Computed values

| compound | symmetry | functional | remark | enthalpy of mixing ΔH_mix from the Pmn21 end members GaAlNP and GaBNP [meV atom⁻¹] |
|---|---|---|---|---|
| monoclinic Ga2AlBN2P2 | Pm | WC | doubtful: it includes the strain energy of another functional's geometry | 64.84 |